* amorphous In-Ga oxide (In:Ga = 1:5), O atom (bonded to 3 Ga at 1.85 to 1.96 Å) (the higher in coupling of 2 such), defect-free, quenched sample 1: LAK on r2SCAN geometries (remark: such values missed their lab check; a learned potential made the glass) ¹⁷O NMR quadrupolar coupling parameter C_Q 4.53 MHz
* amorphous multicomponent oxide with In, Ga and Zn cations in a mole ratio of 3:1:1, O atom (of a hydroxyl; neighbours In at 2.16 Å (which has 5 O), In at 2.27 Å (6 O); H at 0.980 Å; 0.98 Å from the defect) at interstitial H (charge -1; as a hydroxyl; nearest metals In at 2.7 Å, In at 2.7 Å, In at 2.9 Å, In at 3.0 Å and Ga at 3.0 Å): LAK on r2SCAN geometries (remark: such values missed their lab check; a learned potential made the glass; metals trap two of the electrons, and in HSE06 such forms are almost never as stable as charge +1) ¹⁷O NMR quadrupolar coupling parameter C_Q -5.78 MHz, electric-field-gradient (EFG) asymmetry η 0.54
* amorphous InGaZnO4, O atom (bonded to 1 In, 1 Ga and 1 Zn; 2.56 Å from the defect) at an O vacancy (charge +2; the missing O was bonded to 2 Ga and 1 Zn; nearest metals Ga at 2.3 Å, Zn at 2.4 Å, Ga at 2.4 Å, Ga at 3.1 Å and In at 3.5 Å): r2SCAN (remark: such values missed their lab check; a learned potential made the glass) ¹⁷O NMR quadrupolar coupling parameter C_Q 5.25 MHz, electric-field-gradient (EFG) asymmetry η 0.31
* In2O3 in the amorphous state, O atom (bonded to 4 In; 2.77 Å from the defect) at interstitial H (charge +1; as a hydroxyl; nearest metals In at 2.6 Å, In at 2.7 Å, In at 2.8 Å, In at 2.9 Å and In at 3.1 Å): HSE06 on r2SCAN geometries (remark: such values missed their lab check; a learned potential made the glass) ¹⁷O NMR quadrupolar coupling parameter C_Q 1.83 MHz